DFT results

According to r2SCAN ΔSCF on r2SCAN+rVV10 geometries, a Ru atom (in O4Ru; bonded to 4 O) of reacted RuO4 (turned into CH3O4Ru (with CH3 from the slab, on Si)) on α-cristobalite SiO2(101) with 2.4 OSiMe3 and 2.4 OH per nm² (coverage 0.61 per nm²) (remark: its lab check passed, but had no case like this; one of several forms of this termination; its calibration, in a metal, may not carry over; other products may be lower; less sure, as electrons probably drifted into a level that the hole pulls down; functionals disagree widely; less sure for a transition metal in a compound) has a binding energy E$_{b}$ of the ruthenium 3d5/2 level with respect to the vacuum level of the surface without adsorbates (calibrated to one measured line) of 290.90 eV.
According to PBE0-D3(BJ)//ωB97X-D3(BJ), the gas-phase ion-pair formation e⁻ + OiPr → Me2CO⁺ + H⁻ + e⁻ (parent molecule: isopropoxyl radical) (remark: not checked against measurements) has a reaction threshold energy from thermochemistry at 0 K of 9.36 eV.
At the r2SCAN+rVV10//rev-vdW-DF2 level, Ti(CH$_{3}$CH(CH$_{3}$)O)(NH)* → Ti(NH)* + CH$_{3}$CH(CH$_{3}$)O* on the N/Ti-terminated TiN(100) surface (remark: the same calculation in rev-vdW-DF2 missed its lab check) shows a transition-state energy relative to the adsorbed reactant of 2.28 eV.
According to LAK on r2SCAN geometries, an O atom (bonded to 2 In and 1 Ga; 2.92 Å from the defect) at interstitial H (charge -1; as a hydroxyl; nearest metals Zn at 2.5 Å, Ga at 2.8 Å, In at 2.8 Å, In at 3.0 Å and In at 3.0 Å) in amorphous In-Ga-Zn-O (In:Ga:Zn = 2:1:1) (remark: such values missed their lab check; a learned potential made the glass; it may ionize in a larger cell; metals trap two of the electrons, and in HSE06 such forms are almost never as stable as charge +1) has a ¹⁷O NMR quadrupolar coupling parameter C_Q of 5.21 MHz.
At the ωB97M-V//PBE0-D3(BJ) level, the gas-phase reaction Mo(acac)3 + H2 → MoH(acac)2 + Hacac (acac: acetylacetonato) (remark: not checked against measurements) shows a ΔH_298K for the reaction of 188.3 kJ/mol, a Gibbs free energy change of the reaction at 298 K and 1 bar of 159 kJ/mol, a Gibbs free energy change of the reaction at 500 K and 1 bar of 138 kJ/mol and a Gibbs free energy change of the reaction at 700 K and 1 bar of 119 kJ/mol.
According to DD-PBE0 on r2SCAN geometries, amorphous SiOₓ (x = 1.5) containing one interstitial Mo atom (q = +1 e, averaged over the simulation cells) (remark: not checked against measurements; the glass is a bond-switching model; an electronic state is unsure; a saddle is unconfirmed) has a barrier to diffuse 10 Å from its lowest-energy site of 1.62 eV.
According to GGA-PBEsol, the band of the symmetric Hf-N stretch of N bonded to two C and Hf (mixed with the rock of CH3 bonded to N; one mode per cell) at the reacting site after the step Ge-H* + Hf(NMe2)4 → Ge-Hf(NMe2)3* + HNMe2 on Ge(100)-(2×1)-H phase with all dimers doubly occupied as H–Ge–Ge–H (1.3 nm² supercell) (remark: not checked against measurements; the product may have lower forms) has an infrared intensity I$_{⊥}$ (per cell, field perpendicular to the surface plane) of 3.5 km/mol.
At the RPBE level, the Mn-vacancy pair (MnNi–VNi) in MnP-type NiSi (ground-state configuration along the migration path) (remark: a rival form or path lies close; not checked against measurements) shows a P$_{min}$, lowest principal value of the elastic dipole tensor P$_{ij}$ (P > 0 for expansion) of -7.3 eV, a median of the three elastic dipole tensor eigenvalues (positive when the crystal tends to expand) of -4.0 eV and a highest principal component of the elastic dipole tensor, P$_{max}$ (positive for expansion of the host) of -1.1 eV.
According to RPBE on rescaled r2SCAN geometries, mode I cleavage on (310) in Mo (Im-3m) (cleaved between atomic layers spaced 1.00 Å apart) (remark: not checked against measurements; may be of another magnetic state) has a relaxed work of separation W$_{sep}$ in the 1×1 surface cell (both surfaces combined) of 5.87 J m⁻², an unrelaxed work of separation (both surfaces combined) of 6.47 J m⁻² and a maximum traction under rigid separation (estimated at the r2SCAN peak-traction opening) of 36.2 GPa.
At the r2SCAN+rVV10 level, P21/c Hf$_{0.5}$Zr$_{0.5}$O$_{2}$ co-doped with 6.25% Gd and 3.12% Si on the cation sublattice, charge-compensated by vacancies on 1.56% of O sites (fully relaxed, single Zr$_{15}$Hf$_{14}$Gd$_{2}$SiO$_{63}$ SQS) shows a monoclinic angle of 99.4 degrees and an average volume per cation of 35.21 Å³.
According to ωB97M-V/SMD//B3LYP-D4, ethylenediamine-promoted hydrolytic cleavage of the Si–N bond of Si(NH$_{2}$)$_{3}$-NHSiH$_{3}$ (a cluster representing silicon nitride) in water (explicit solvation by 3 further H2O, 1 mol dm⁻³ etchant, by an associative mechanism) (remark: this method missed its lab check; probably overstates the barrier, as another protonated group would leave first; ωB97M-V's Si-N barriers are far below those from measured etch rates) has an in vacuo electronic energy contribution to the free energy of activation at 25 °C of 161.0 kJ/mol, a ΔΔG‡_solv (continuum model, 25 °C) of -85.6 kJ/mol, a zero-point energy contribution to the Gibbs free energy of activation at 25 °C of -9.6 kJ/mol, a ΔH‡_thermal (25 °C, excl. ZPE) of -3.0 kJ/mol and an entropic contribution (−TΔS‡) to the Gibbs free energy of activation at 25 °C of 6.6 kJ/mol.
According to optB88-vdW//r2SCAN+rVV10, HfCl4 adsorbed on a full inhibitor layer of pivalic acid (bound by tBuCOOH → C5H9O2* + ½ H2; 3.4 per nm²), less one molecule per cell, on clean Cu(111) surface (1.48 nm² surface unit cell) (remark: not checked against measurements; the inhibitors move aside, over an unknown barrier) has a molecular E$_{ads}$, negative for exothermic adsorption of -1.97 eV.